{"compound": "Sr₅N₂SeS", "space_group": "Cm", "method": "GLLB-SC", "electron effective mass [m_0]": 0.34}